CoCl2(10-14) with a single CoCl2 unit added, reaction Co(NMe2)* + Cl* + HNMe2(g) → Co(NMe2)2* + HCl(g) at the added Co atom (originally bonded to 4 Cl), surface unit cell of 1.49 nm² by rev-vdW-DF2//r²SCAN+rVV10 (remark: not checked against measurements; its electronic state is in doubt) => reaction energy of the ligand's uptake 0.20 eV
gaseous ZrF3(NMe2), name: (dimethylamido)trifluorozirconium by G0W0@ωB97X-D3(BJ)//ωB97X-D3(BJ) (remark: not checked against measurements) => binding energy of occupied level 1 (counted from the highest, with levels of like energy grouped) 9.4 eV, binding energy of occupied level 2 (counted from the highest, with levels of like energy grouped) 12.0 eV, binding energy of occupied level 3 (counted from the highest, with levels of like energy grouped) 13.8 eV, binding energy of occupied level 4 (counted from the highest, with levels of like energy grouped) 14.4 eV, binding energy of occupied level 5 (counted from the highest, with levels of like energy grouped) 14.5 eV, binding energy of occupied level 6 (counted from the highest, with levels of like energy grouped) 14.6 eV
amorphous In-Ga-Zn oxide (In:Ga:Zn = 3:2:1), O atom (bonded to 1 In and 2 Ga; 2.72 Å from the defect) at an O vacancy holding one H (charge -1; as H on metal; the missing O was bonded to 2 In and 1 Ga; nearest metals Ga at 1.7 Å, In at 1.8 Å, In at 2.2 Å, Ga at 3.1 Å and Ga at 3.4 Å) by r²SCAN (remark: not checked against measurements; a learned potential made the glass; it may ionize in a larger cell; metals trap two of the electrons, and in HSE06 such forms are almost never as stable as charge +1; without the cell's charged background, about 0.2 eV higher per unit of positive charge; with the core hole its sign may differ) => initial-state O 1s binding-energy shift (relative to its element's mean in the defect-free film) 0.42 eV, initial-state O 1s binding-energy shift (relative to the same atom without the defect) -0.11 eV
α-cristobalite SiO2 (101) with a trimethylsiloxy grafting density of 2.4 nm⁻² and a surface OH density of 2.4 nm⁻², N atom (in a molecule with no bond to the surface; bonded to 2 C and Hf; one of 4 alike) of intact adsorbed Hf(NEtMe)4, surface coverage 0.61 nm⁻² by r²SCAN+rVV10 (remark: one of several forms of this termination) => bond length N-C 1.45 Å, bond length N-Hf 2.05 Å, height above the adsorbate-free surface's top heavy atom 3.4 Å
Ga dangling bond with three N back-bonds and added SH near the SiO2 interface on the polar faces of GaN, distance from interface 1 0.6 Å, within GaN, (0001) Ga-face in contact with SiO2 by r²SCAN (remark: one site in one model; one charge is only metastable; a lower structure may be missing; the passivant also bonds to other atoms; a nearby site is lower; a lower state of another sort isn't counted; its depth differs with its charge; the same calculation in HSE06 missed its lab check) => transition level above valence band of GaN (+1/0) -0.20 eV
layered hexagonal (held flat) GaN with Zn on 8.33% of the cation sites and Ti on 8.33% of the cation sites, clamped to the wurtzite phase's (0001) plane at +2% biaxial strain, one quasi-random Ga40Zn4Ti4N48 cell by r²SCAN+rVV10 => effective coordination number of N 3.3, mean bond length of N 1.905 Å
amorphous InGaZnO4 (cooled at 270 K/ps), O atom (neighbours Ga at 1.84 Å (which has 4 O), In at 2.12 Å (4 O), In at 2.16 Å (5 O)), defect-free, quenched sample 7, 1 eV broadening, energy scale calibrated to ZnO's measured peak by LAK with a full core hole on r²SCAN geometries (remark: such values missed their lab check; a learned potential made the glass) => onset of the O K-edge absorption (where the cross-section reaches 0.25 Mb) 531.81 eV, centroid of the O K-edge absorption (over 528 to 548 eV) 538.30 eV, peak energy of the O K-edge absorption (1st of 5 peaks) 534.0 eV, peak energy of the O K-edge absorption (2nd of 5 peaks) 535.9 eV, peak energy of the O K-edge absorption (3rd of 5 peaks) 537.3 eV, peak energy of the O K-edge absorption (4th of 5 peaks) 540.6 eV
bare NiAl(110), ordered monolayer of the alkyne C14H26 (R-C≡CH → RCC* + ½ H2, R = dodecyl), 4.33 molecules per nm², 1 per cell by rev-vdW-DF2 (remark: not checked against measurements) => reaction energy per molecule (from the uncoated surface and the gas, negative if favourable) -2.22 eV, reaction energy per area (from the uncoated surface and the gas, negative if favourable) -9.6 eV/nm², work function of the uncoated surface 4.95 eV